Simulation summary

[r2SCAN+rVV10] BaMg2P2 (space group #164): 5p orbital population per Ba atom (occupied states) = 6.0, centre of gravity of the occupied Ba 5p states with respect to the top of the valence band = -12.66 eV, 3p orbital population per P atom (occupied states) = 5.0, centre of gravity of the occupied P 3p states with respect to the top of the valence band = -1.47 eV
[r2SCAN meta-GGA] Sr3Cu2Si4 (space group #12): 3d orbital population per Cu atom (occupied states) = 9.8, Cu 3d-band center vs. EF (occupied states) = -3.25 eV, 3p orbital population per Si atom (occupied states) = 3.5, Si 3p-band center vs. EF (occupied states) = -2.45 eV
[r2SCAN+rVV10] W3MoTe8 (space group #187): 5d orbital population per W atom (occupied states) = 5.2, centre of gravity of the occupied W 5d states with respect to the top of the valence band = -2.47 eV, 4d orbital population per Mo atom (occupied states) = 5.4, centre of gravity of the occupied Mo 4d states with respect to the top of the valence band = -2.38 eV, 5s orbital population per Te atom (occupied states) = 1.8, centre of gravity of the occupied Te 5s states with respect to the top of the valence band = -11.43 eV
[r2SCAN meta-GGA] Pb2MnSbO8 (space group #12): 6s orbital population per Pb atom (occupied states) = 0.9, Pb 6s-band center vs. EF (occupied states) = -8.45 eV, 6p orbital population per Pb atom (occupied states) = 0.9, Pb 6p-band center vs. EF (occupied states) = -4.99 eV, 3d orbital population per Mn atom (occupied states) = 4.9, Mn 3d-band center vs. EF (occupied states) = -3.32 eV
[r2SCAN meta-GGA] Rh2CrAl (space group #123): 4d orbital population per Rh atom (occupied states) = 8.4, Rh 4d-band center vs. EF (occupied states) = -3.09 eV, 3d orbital population per Cr atom (occupied states) = 4.8, Cr 3d-band center vs. EF (occupied states) = -2.11 eV, 3p orbital population per Al atom (occupied states) = 2.2, Al 3p-band center vs. EF (occupied states) = -3.99 eV
[r2SCAN meta-GGA] Ti4C2SbS (space group #187): 5p orbital population per Sb atom (occupied states) = 3.5, Sb 5p-band center vs. EF (occupied states) = -4.05 eV, 3p orbital population per S atom (occupied states) = 4.7, S 3p-band center vs. EF (occupied states) = -5.12 eV
[r2SCAN+rVV10] BiTiS2 (space group #156): 6s orbital population per Bi atom (occupied states) = 1.9, Bi 6s-band center vs. EF (occupied states) = -11.00 eV, 6p orbital population per Bi atom (occupied states) = 2.8, 3d orbital population per Ti atom (occupied states) = 2.8, Ti 3d-band center vs. EF (occupied states) = -3.21 eV, 3p orbital population per S atom (occupied states) = 4.6
[r2SCAN+rVV10] C13H13N3O3 (space group #4): 2p orbital population per C atom (occupied states) = 2.7, centre of gravity of the occupied C 2p states with respect to the top of the valence band = -4.81 eV, 1s orbital population per H atom (occupied states) = 0.6, centre of gravity of the occupied H 1s states with respect to the top of the valence band = -6.15 eV, 2p orbital population per O atom (occupied states) = 4.7, centre of gravity of the occupied O 2p states with respect to the top of the valence band = -3.47 eV
[r2SCAN meta-GGA] Ti4MoTe4 (space group I4/m): 3d orbital population per Ti atom (occupied states) = 2.9, Ti 3d-band center vs. EF (occupied states) = -2.08 eV, 4d orbital population per Mo atom (occupied states) = 5.5, Mo 4d-band center vs. EF (occupied states) = -2.50 eV, 5s orbital population per Te atom (occupied states) = 1.8, Te 5s-band center vs. EF (occupied states) = -12.37 eV
[r2SCAN meta-GGA] CeNi5B2 (space group Immm): 2p orbital population per B atom (occupied states) = 2.7, B 2p-band center vs. EF (occupied states) = -4.10 eV
[r2SCAN+rVV10] Fr3MoS4 (space group #59): 4d orbital population per Mo atom (occupied states) = 4.9, 3p orbital population per S atom (occupied states) = 4.8, S 3p-band center vs. EF (occupied states) = -3.39 eV
[r2SCAN+rVV10] C18H26K2N2O4S4 (space group #2): 2p orbital population per N atom (occupied states) = 3.1, centre of gravity of the occupied N 2p states with respect to the top of the valence band = -5.72 eV, 1s orbital population per H atom (occupied states) = 0.6, centre of gravity of the occupied H 1s states with respect to the top of the valence band = -6.67 eV, 3p orbital population per S atom (occupied states) = 4.4, centre of gravity of the occupied S 3p states with respect to the top of the valence band = -1.65 eV
[r2SCAN meta-GGA] Gd2Zr2O7 (space group #14): 5d orbital population per Gd atom (occupied states) = 1.2, centre of gravity of the occupied Gd 5d states with respect to the top of the valence band = -2.37 eV, 4f orbital population per Gd atom (occupied states) = 7.1, centre of gravity of the occupied Gd 4f states with respect to the top of the valence band = -2.11 eV, 4d orbital population per Zr atom (occupied states) = 1.8, centre of gravity of the occupied Zr 4d states with respect to the top of the valence band = -3.01 eV
[r2SCAN+rVV10] Ge2S3 (space group #62): 4s orbital population per Ge atom (occupied states) = 1.5, centre of gravity of the occupied Ge 4s states with respect to the top of the valence band = -7.90 eV, 4p orbital population per Ge atom (occupied states) = 2.1, 3p orbital population per S atom (occupied states) = 4.4, centre of gravity of the occupied S 3p states with respect to the top of the valence band = -3.19 eV
[r2SCAN+U+rVV10] InCrF6 (space group #12): 5s orbital population per In atom (occupied states) = 0.4, centre of gravity of the occupied In 5s states with respect to the top of the valence band = -6.28 eV, 5p orbital population per In atom (occupied states) = 0.5, centre of gravity of the occupied In 5p states with respect to the top of the valence band = -4.66 eV, 3d orbital population per Cr atom (occupied states) = 3.8, centre of gravity of the occupied Cr 3d states with respect to the top of the valence band = -1.99 eV
[r2SCAN meta-GGA] Zr3Ni4As4 (space group #6): 4d orbital population per Zr atom (occupied states) = 3.2, Zr 4d-band center vs. EF (occupied states) = -3.03 eV, 3d orbital population per Ni atom (occupied states) = 8.9, Ni 3d-band center vs. EF (occupied states) = -2.25 eV, 4s orbital population per As atom (occupied states) = 1.5, As 4s-band center vs. EF (occupied states) = -12.18 eV
[r2SCAN meta-GGA] TiCo3B2 (space group #191): 3d orbital population per Ti atom (occupied states) = 2.8, Ti 3d-band center vs. EF (occupied states) = -2.19 eV, 3d orbital population per Co atom (occupied states) = 7.9, Co 3d-band center vs. EF (occupied states) = -2.45 eV, 2p orbital population per B atom (occupied states) = 2.7, B 2p-band center vs. EF (occupied states) = -4.58 eV
[r2SCAN meta-GGA] YCo2Al10 (space group #63): 4d orbital population per Y atom (occupied states) = 2.4, Y 4d-band center vs. EF (occupied states) = -2.92 eV, 3d orbital population per Co atom (occupied states) = 8.1, Co 3d-band center vs. EF (occupied states) = -2.21 eV, 3p orbital population per Al atom (occupied states) = 2.2, Al 3p-band center vs. EF (occupied states) = -4.48 eV
[r2SCAN meta-GGA] BaPtGa3 (space group Cmcm): 4p orbital population per Ga atom (occupied states) = 2.2, Ga 4p-band center vs. EF (occupied states) = -3.00 eV
[r2SCAN meta-GGA] Cs4TlCa3F12 (space group Im-3m): 5p orbital population per Cs atom (occupied states) = 5.9, centre of gravity of the occupied Cs 5p states with respect to the top of the valence band = -7.59 eV, 6s orbital population per Tl atom (occupied states) = 1.2, centre of gravity of the occupied Tl 6s states with respect to the top of the valence band = -3.86 eV, 6p orbital population per Tl atom (occupied states) = 0.5, centre of gravity of the occupied Tl 6p states with respect to the top of the valence band = -5.26 eV
[r2SCAN+U] Rb2UI2Br4 (space group #12): 4p orbital population per Rb atom (occupied states) = 6.0, centre of gravity of the occupied Rb 4p states with respect to the top of the valence band = -10.14 eV, 6d orbital population per U atom (occupied states) = 2.3, 5f orbital population per U atom (occupied states) = 2.8, centre of gravity of the occupied U 5f states with respect to the top of the valence band = -0.71 eV, 5p orbital population per I atom (occupied states) = 5.4
[r2SCAN meta-GGA] FeCoP (space group #62): 3d orbital population per Fe atom (occupied states) = 6.8, Fe 3d-band center vs. EF (occupied states) = -2.55 eV, 3d orbital population per Co atom (occupied states) = 8.0, Co 3d-band center vs. EF (occupied states) = -2.45 eV, 3p orbital population per P atom (occupied states) = 3.7, P 3p-band center vs. EF (occupied states) = -5.89 eV
[r2SCAN meta-GGA] Mg2Ga (space group #190): 4s orbital population per Ga atom (occupied states) = 1.6, Ga 4s-band center vs. EF (occupied states) = -6.37 eV, 4p orbital population per Ga atom (occupied states) = 3.6, Ga 4p-band center vs. EF (occupied states) = -2.51 eV
[r2SCAN meta-GGA] Ag3In (space group Pmmn): 4d orbital population per Ag atom (occupied states) = 9.8, Ag 4d-band center vs. EF (occupied states) = -5.06 eV, 5s orbital population per In atom (occupied states) = 1.4, In 5s-band center vs. EF (occupied states) = -5.92 eV, 5p orbital population per In atom (occupied states) = 2.6, In 5p-band center vs. EF (occupied states) = -3.18 eV
[r2SCAN meta-GGA] Hf10CuSb5 (space group I422): 5p orbital population per Sb atom (occupied states) = 3.5, Sb 5p-band center vs. EF (occupied states) = -4.15 eV
[r2SCAN+rVV10] Ca2Zn2Sb3 (space group C2/m): 3d orbital population per Zn atom (occupied states) = 10, centre of gravity of the occupied Zn 3d states with respect to the top of the valence band = -7.81 eV, 5s orbital population per Sb atom (occupied states) = 1.8, centre of gravity of the occupied Sb 5s states with respect to the top of the valence band = -9.68 eV, 5p orbital population per Sb atom (occupied states) = 4.6, centre of gravity of the occupied Sb 5p states with respect to the top of the valence band = -2.76 eV
[r2SCAN meta-GGA] Ir4PtGa5 (space group P4/mmm): 4p orbital population per Ga atom (occupied states) = 2.1, Ga 4p-band center vs. EF (occupied states) = -5.33 eV
[r2SCAN+rVV10] CClF3 (space group #36): 2p orbital population per C atom (occupied states) = 1.2, centre of gravity of the occupied C 2p states with respect to the top of the valence band = -7.22 eV, 3p orbital population per Cl atom (occupied states) = 5.1, centre of gravity of the occupied Cl 3p states with respect to the top of the valence band = -0.82 eV, 2p orbital population per F atom (occupied states) = 5.3, centre of gravity of the occupied F 2p states with respect to the top of the valence band = -4.30 eV
[r2SCAN meta-GGA] Ba3Rh(BO3)3 (space group R-3): 5p orbital population per Ba atom (occupied states) = 5.9, centre of gravity of the occupied Ba 5p states with respect to the top of the valence band = -11.58 eV, 4d orbital population per Rh atom (occupied states) = 7.3, centre of gravity of the occupied Rh 4d states with respect to the top of the valence band = -1.84 eV, 2p orbital population per B atom (occupied states) = 1.0, centre of gravity of the occupied B 2p states with respect to the top of the valence band = -5.32 eV
[r2SCAN+rVV10] RaSnS3 (space group #62): 5s orbital population per Sn atom (occupied states) = 1.2, centre of gravity of the occupied Sn 5s states with respect to the top of the valence band = -7.77 eV, 5p orbital population per Sn atom (occupied states) = 2.0, 3p orbital population per S atom (occupied states) = 4.9, centre of gravity of the occupied S 3p states with respect to the top of the valence band = -1.86 eV
[r2SCAN meta-GGA] La8RhSb2 (space group #12): 5s orbital population per Sb atom (occupied states) = 1.5, Sb 5s-band center vs. EF (occupied states) = -9.35 eV, 5p orbital population per Sb atom (occupied states) = 3.6, Sb 5p-band center vs. EF (occupied states) = -2.70 eV
[r2SCAN meta-GGA] SrY2Si6 (space group #191): 4d orbital population per Y atom (occupied states) = 2.2, Y 4d-band center vs. EF (occupied states) = -2.75 eV, 3p orbital population per Si atom (occupied states) = 3.0, Si 3p-band center vs. EF (occupied states) = -4.19 eV